Calculated properties

Ge₂HoInO₇ (space group C2, no. 5) | HSE06 | crystallographic density Dx 6.06 g/cc | formation energy with respect to competing phases 1 meV atom⁻¹